Computed values

Compound, System, Functional, Remark, "Lattice thermal conductivity (T = 300 K, boundary mean free path Λ_b = 20 nm) [W/m-K]", "Lattice thermal conductivity (T = 300 K, boundary mean free path Λ_b = 100 nm) [W/m-K]", "Lattice thermal conductivity (T = 300 K, boundary mean free path Λ_b = 1000 nm) [W/m-K]"
zincblende SiC, "substitutional As impurity at the Si site (AsSi), charge +1, no free-carrier scattering, 1e20 defects/cm³", HSE06 (partly with r²SCAN force constants) + T-matrix and Boltzmann transport, the same calculation in r2SCAN missed its lab check on dopants that give free carriers; the defect's scattering is probably a little low; may not be converged in the phonon mesh, 32.1, 73.9, 134